DFT results

formula & symmetry & functional & average volume per atom [A^3/atom] \\
\hline
Sn$_{2}$Ge$_{2}$S$_{2}$TeSe & Pm & LDA & 23.7 \\
yttrium scandium phosphide YScP & I4/mmm & r2SCAN & 21.0 \\